Formula & Case & Theory & Remark & QCC C_Q for In-115 [MHz] \\
\hline
InGaZnO$_4$ in the amorphous state & In atom (bonded to 6 O at 2.07 to 2.37 Å), no defects, quench #4 & HSE06 on r2SCAN geometries & such values missed their lab check, which had only other elements; a learned potential made the glass & -113 \\